DFT results

interstitial H near the interface of amorphous SiO2 on amorphous InGaZnO4 (6.0 Å into the amorphous InGaZnO4 from interface 2, bonded to 1 O at charge +1, bonded to 1 In + 1 Zn at charge -1) was studied in HSE06 hybrid DFT (remark: one site in one model; shallow levels aren't counted), where its equilibrium charge state over the entire bandgap of amorphous InGaZnO$_{4}$ equals 1 e.